Calculated properties

formula, symmetry, system, method, remark, result
Ni2Pt3, P-1, interstitial H, r²SCAN, -, binding energy of a single interstitial H atom -0.30 eV; relaxation volume Ω_rel of an interstitial hydrogen atom 2.3 Å3; net spin moment change of the simulation cell after inserting one hydrogen atom -0.66 μB; loss of net moment upon insertion of a single hydrogen atom 0.66 μB
TaV₂C₂, R3̄m, interstitial H, r²SCAN, in a cell of 15 atoms, binding energy of a single interstitial H atom 0.28 eV; relaxation volume Ω_rel of an interstitial hydrogen atom 2.2 Å3